Computed values

Calculations on La₂AlGaO₆ (P2₁/c) with MACE-MPA-0 (machine-learned potential) yield a B_0 of 172 GPa.

Calculations on HfMnIrRh (F-43m) with MACE-MPA-0 (machine-learned potential) yield a B_0 of 207 GPa.

With PBEsol, we obtain for Pd₅Ag₂CuAuSn₃ (Cm) a B_0 of 135 GPa.

With PBEsol, we obtain for ScHf2Zr4 (R-3m) a B_0 of 94 GPa.

With SevenNet-l3i5 (machine-learned potential), we obtain for BaNi₂Zn₃ (Cmcm) a B_0 of 73 GPa.

Calculations on AgAl3AsPTe2 (I212121) with PET-OMat-S (machine-learned potential) yield a B_0 of 55 GPa.

With PBEsol, we obtain for Mn₄Al₃Zn (I4/mmm) a B_0 of 141 GPa.

With PET-MAD-S 1.6 (machine-learned potential), we obtain for La4PtSeTe2 (Imma) a B_0 of 59 GPa.

With r2SCAN, we obtain for TiTaNi₂Si₄ (Pmm2) a B_0 of 165 GPa.

With PBEsol, we obtain for ZrAl₂Si (I4/mmm) a B_0 of 119 GPa.

Calculations on SrMg2AsP (Cmmm) with PBEsol yield a B_0 of 47 GPa.

Calculations on Pr₂Ag₂O₅ (C2/m) with SevenNet-0 (machine-learned potential) yield a B_0 of 80 GPa.

Calculations on V₄CrW (P2/m) with r2SCAN yield a B_0 of 225 GPa.

With MACE-MPA-0 (machine-learned potential), we obtain for Na₂ThAs₂ (P-3m1) a B_0 of 47 GPa.

Calculations on Mg₃Sc₂SiO₈ (Cm) with MACE-MPA-0+D3(BJ) (machine-learned potential) yield a B_0 of 159 GPa.

With PET-OMat-S (machine-learned potential), we obtain for CoAu₈ (I4/mmm) (remark: not the ground state) a B_0 of 133 GPa.